r²SCAN on HSE06 geometries predicts that cadmium substituting for gallium next to silicon substituting for gallium in gallium(III) nitride (charge +1, spin 1/2, about C1 symmetry, nucleus: Ga with 4 N at 1.93 to 1.95 Å, 1.95 Å from the atom with the most spin, the higher in isotropic coupling's size of 2 such) (remark: the isotropic part lacks core polarization; in a test radical the isotropic part was over 25% off the all-electron value) has an A_iso(⁶⁹Ga) of -73.0 MHz and a dipolar hyperfine coupling T(⁶⁹Ga) (A∥ = A_iso + 2T) of 1.73 MHz.

PBEsol on HSE06 geometries gives iron substituting for gallium next to nitrogen substituting for oxygen in monoclinic gallium(III) oxide (charge +1, spin 5/2, on the Ga site with 6 O at a mean 2.00 Å and the O site with 3 Ga at a mean 1.87 Å, about Cs symmetry, nucleus: Ga with 6 O at 1.93 to 2.07 Å, 3.07 Å from the atom with the most spin, mean of 2 alike) (remark: the isotropic part lacks core polarization) an A_iso(⁶⁹Ga) of 6.97 MHz and a dipolar hyperfine coupling T(⁶⁹Ga) (A∥ = A_iso + 2T) of 0.76 MHz.

PBEsol on HSE06 geometries predicts that boron substituting for gallium next to oxygen substituting for arsenic in gallium(III) arsenide (charge 0, spin 1/2, about C3v symmetry, nucleus: Ga with 4 As at 2.45 to 2.47 Å, 3.61 Å from the atom with the most spin, mean of 3 alike) (remark: this charge is never the stable one; the isotropic part lacks core polarization) has an A_iso(⁶⁹Ga) of 270 MHz and a dipolar hyperfine coupling T(⁶⁹Ga) (A∥ = A_iso + 2T) of 6.48 MHz.

r²SCAN on HSE06 geometries predicts that Mn on Ga's site in zinc-blende GaP (F-43m) (charge 0, spin 2, about C3v symmetry, nucleus: Ga with 4 P at 2.36 to 2.37 Å, 3.86 Å from the atom with the most spin, mean of 3 alike) (remark: the isotropic part lacks core polarization; in a test radical the isotropic part was over 25% off the all-electron value) has an A_iso(⁶⁹Ga) of 21.1 MHz and a dipolar hyperfine coupling T(⁶⁹Ga) (A∥ = A_iso + 2T) of 0.96 MHz.

PBEsol on HSE06 geometries predicts that fluorine substituting for oxygen next to gallium substituting for zirconium in monoclinic zirconium dioxide (P21/c, monoclinic) (charge +1, spin 1/2, on the O site with 3 Zr at a mean 2.09 Å, about C1 symmetry, nucleus: Ga with 5 O at 1.90 to 2.12 Å, part of the defect, 2.12 Å from the atom with the most spin) (remark: a lower, rearranged state exists; the isotropic part lacks core polarization) has an A_iso(⁶⁹Ga) of -60.6 MHz and a dipolar hyperfine coupling T(⁶⁹Ga) (A∥ = A_iso + 2T) of -0.76 MHz.

hybrid DFT (HSE06) gives gold substituting for gallium in IGZO (P2/m, monoclinic) (Ga and Zn ordered in rows, charge -1, spin 1/2, about Cs symmetry, nucleus: Ga with 5 O at 1.91 to 1.97 Å, 3.12 Å from the atom with the most spin) (remark: the isotropic part lacks core polarization) an A_iso(⁶⁹Ga) of -24.0 MHz and a dipolar hyperfine coupling T(⁶⁹Ga) (A∥ = A_iso + 2T) of 0.57 MHz.

DD-PBE0 on HSE06 geometries predicts that aluminum substituting for tin next to gallium substituting for tin in tetragonal rutile stannic oxide (charge -1, spin 1/2, about Cs symmetry, nucleus: Ga with 6 O at 1.95 to 2.23 Å, part of the defect, 2.23 Å from the atom with the most spin) (remark: the isotropic part lacks core polarization) has an A_iso(⁶⁹Ga) of -28.4 MHz and a dipolar hyperfine coupling T(⁶⁹Ga) (A∥ = A_iso + 2T) of -0.54 MHz.

hybrid DFT (HSE06) gives gallium substituting for aluminum next to silicon substituting for aluminum in θ-aluminum oxide (C2/m, monoclinic) (charge 0, spin 1/2, on the Al site with 4 O at a mean 1.77 Å and the Al site with 4 O at a mean 1.77 Å, about C1 symmetry, nucleus: Ga with 4 O at 1.84 to 1.95 Å, part of the defect, 2.56 Å from the atom with the most spin) (remark: this charge is never the stable one; the isotropic part lacks core polarization) an A_iso(⁶⁹Ga) of 1664 MHz and a dipolar hyperfine coupling T(⁶⁹Ga) (A∥ = A_iso + 2T) of 50.2 MHz.